formula	system	method	remark	result
Ga-doped wurtzite CdS (P6₃mc) with 6.25% of the Cd sites replaced by Ga (1.2×10²¹ cm⁻³)	periodic doping, neutral charge state, lattice vectors held at pristine r2SCAN+rVV10 values, SOC off	LAK on r2SCAN geometries	not checked against measurements	doping-induced valence band edge shift (aligned at the host cores) -0.059 eV; spectral weight PKm(k) of the valence band edge state 87 %; gallium character of the valence band edge 0.1 %; energy shift of the bottom of the conduction band on doping, with the cores of the host atoms lined up -0.263 eV; CBM spectral weight 85 %; Ga-projected weight of the conduction-band edge 13 %
cubic BN (F-43m) with Sn at 3.12% of the B positions and a dopant density of 2.7 × 10²¹ /cm³	neutral dopants in a periodic supercell, undoped r2SCAN lattice parameters, without SOC	TASK on r2SCAN geometries	not checked against measurements	doping-induced valence band edge shift (aligned at the host cores) -0.003 eV; spectral weight PKm(k) of the valence band edge state 92 %; tin character of the valence band edge 2.5 %; energy shift of the bottom of the conduction band on doping, with the cores of the host atoms lined up -0.231 eV; CBM spectral weight 96 %; Sn-projected weight of the conduction-band edge 13 %